Calculated properties

Formula	Space group	Case	Method	Remark	Result	measured
CrO (chromium(II) oxide)	C2/m	start: HSE06	spin-polarised G0W0 from HSE06	-	onset of empty d states above EC in HSE06-based G0W0 0.19 eV	-
GdPd2Bi	Fm-3m	-	PBE	-	total magnetic moment per atom 0.00 μ_B/atom	-
Cs2SnBiAs	Ima2	-	r²SCAN	-	total magnetic moment per atom 0.00 μ_B/atom	-
Ni2TaSe3	P21/m	-	r2SCAN+rVV10	-	calculated band gap 0.00 eV	-
Li4TeO4	Cm	-	r²SCAN	-	mean atomic volume 13.1 Å³ per atom	-
HoMgPdH	P-62m	-	r²SCAN	-	E_form -0.57 eV atom⁻¹	-
alpha-quartz germanium dioxide	-	compare: structure	PBEsol	-	band gap calculated with the PBEsol functional 3.36 eV	band gap = 6.6 eV (hexagonal, quartz type)
perovskite potassium vanadium trifluoride	Pm-3m	-	a test of r2SCAN+U's magnetic order (no splitting calculated)	-	HSE06-calculated average altermagnetic (AM) splitting of opposite-spin bands 0.000 eV	-
Gd3C2F	P-3m1	-	r²SCAN	-	ρ 8.25 g/cm3; formation energy with respect to competing phases 32 meV per atom; cohesive energy Ec 5.95 eV atom⁻¹; DOS at EF 0.05 per eV per atom	-
TlGeAsTe	Pmn21	-	r2SCAN+rVV10	-	total magnetic moment per atom 0.00 μ_B/atom	-
elpasolite Cs2NaGdBr6	-	-	r2SCAN+rVV10	the magnetic order is undecided	maximum local moment m_max 6.96 μ_B; magnetization 0.23 T; energy of the lowest non-ferromagnetic order relative to the ferromagnetic state 0.0 meV per magnetic atom	-
KNiSn2O6	C2/m	-	r²SCAN	-	calculated direct gap Eg^dir 0.56 eV	-
BaMgAsH	P31m	-	G0W0 from r2SCAN	-	calculated smallest vertical QP gap minus fundamental QP gap (G₀W₀ without e–h interaction) 0.33 eV	-
TaW3SiP	C2	-	r²SCAN	-	ρ 15.10 g/cm3; formation energy with respect to competing phases 187 meV per atom; cohesive energy Ec 6.89 eV atom⁻¹; DOS at EF 0.54 per eV per atom	-
Ba2AlSi3	R32	-	r²SCAN	-	total magnetic moment per atom 0.00 μ_B/atom	-
K2Tl8Se5	C2	-	r2SCAN+rVV10	-	bulk modulus B0 20 GPa	-
ScAl3C2O2	P3m1	-	r²SCAN	-	total magnetic moment per atom 0.00 μ_B/atom	-
NbNiB	F-43m	-	PBE	-	E_form -0.22 eV atom⁻¹	-
CsBiTe2	R-3m	-	r2SCAN+rVV10	-	ρ 6.14 g/cm3; formation energy with respect to competing phases -25 meV per atom; cohesive energy Ec 2.83 eV atom⁻¹	-
Mn3F8	P21/c	transition: Curie	r2SCAN+U+rVV10 fit to orders	-	MFA Curie temperature from a fit to different magnetic orderings 144 K; Curie–Weiss temperature ΘCW from exchange parameters fitted to magnetic orderings 144 K; magnon bandwidth from energy mapping 32 meV; spin-wave stiffness D from energy mapping 11 meV Å²	-
FeCo6Cu	Fm-3m	-	r²SCAN	-	maximum local moment m_max 2.91 μ_B; magnetization 1.83 T; absolute value of the spin polarization at EF 67 %; energy of the lowest non-ferromagnetic order relative to the ferromagnetic state 133 meV per magnetic atom	-
La3Ir5Si	P-3m1	-	PBE	-	total magnetic moment per atom 0.00 μ_B/atom	-
BiCoO3 (bismuth cobaltite)	R-3	-	r2SCAN+rVV10	-	bulk modulus B0 51 GPa	-
MnV2N3	P-62m	-	r²SCAN	-	E_form -0.98 eV atom⁻¹	-